First-principles data

According to PBEsol, an anatase-based superlattice with TiO₂ and ZrO₂ layers parallel to the (100) plane (1 and 1 cation planes in turn, stress-free, space group P21/m, the ideal anatase cell's axes, single domain at 0 K and fixed strain) (remark: the same calculation in r2SCAN+rVV10 missed its lab check) has an out-of-plane ε_r between E = ±1 MV/cm of 22.3, an out-of-plane polarisation induced by a field of 1 MV/cm of 1.88 μC/cm2 and an energy storage density at 1 MV/cm perpendicular to the layers of 0.94 J/cm³.
According to scalar-relativistic r2SCAN, a two-atom system of uncharged F and Pt in free space (lowest-energy spin-unrestricted solution found) has an expectation value of the S² operator with the atoms 1.2 Å apart of 0.76, an expectation value of the S² operator with the atoms 1.3 Å apart of 0.76, an expectation value of the S² operator with the atoms 1.4 Å apart of 0.76, an expectation value of the S² operator with the atoms 1.5 Å apart of 0.76 and an expectation value of the S² operator with the atoms 1.6 Å apart of 0.77.